Computed values

crystal  case  theory  remark  result
amorphous-phase InGaZnO<sub>4</sub>  Ga atom (bonded to 5 O; 3.04 Å from the defect) at an O vacancy holding one H (charge -1; as H on metal; the missing O was bonded to 1 In, 1 Ga and 1 Zn; nearest metals In at 1.5 Å, Ga at 1.6 Å, Ga at 2.6 Å, Ga at 3.5 Å and Ga at 3.6 Å)  r²SCAN  such values missed their lab check; a learned potential made the glass; the structure isn't a minimum in HSE06; metals trap two of the electrons, and in HSE06 such forms are almost never as stable as charge +1  quadrupole coupling C_Q of ⁷¹Ga 9.6 MHz; field-gradient asymmetry η 0.65
amorphous-phase Ga<sub>2</sub>O<sub>3</sub>  Ga atom (with a share of the trapped electrons; neighbours O at 1.84, 1.94 and 1.95 Å; nearest metal Ga at 2.49 Å; 1.6 Å from the defect) at an O vacancy (charge 0; the missing O was bonded to 3 Ga; nearest metals Ga at 1.6 Å, Ga at 1.6 Å, Ga at 1.9 Å, Ga at 3.4 Å and Ga at 3.5 Å)  LAK on r²SCAN geometries  such values missed their lab check; a learned potential made the glass; the sign means little, as η is near 1  quadrupole coupling C_Q of ⁷¹Ga -25.2 MHz; field-gradient asymmetry η 0.89
amorphous In-Ga-Zn oxide (In:Ga:Zn = 1:3:2)  Ga atom (bonded to 5 O; 3.79 Å from the defect) at an O vacancy (charge 0; the missing O was bonded to 1 In, 1 Ga and 2 Zn; nearest metals Ga at 1.5 Å, Zn at 1.5 Å, Zn at 2.3 Å, In at 2.7 Å and Ga at 3.4 Å)  LAK on r²SCAN geometries  such values missed their lab check; a learned potential made the glass  quadrupole coupling C_Q of ⁷¹Ga -8.6 MHz
amorphous indium-gallium oxide (1:1 In:Ga)  Ga atom (bonded to 4 O at 1.83 to 1.90 Å) (the lower in coupling of 2 such), quenched structure 3, no defects  LAK on r²SCAN geometries  such values missed their lab check; a learned potential made the glass; the sign means little, as η is near 1  quadrupole coupling C_Q of ⁷¹Ga -14.5 MHz